| crystal | case | functional | remark | segregation energy from substitutional solution in bulk ruthenium (negative when the solute is bound) [eV] |
|---|---|---|---|---|
| hcp-Ru STGB (10-12)[1-210] with Re solute | substitutional at a Ru site 3.4 Å from the GB plane, one solute per 0.69 nm² | DFT (r2SCAN) | this method missed its lab check | -0.02 |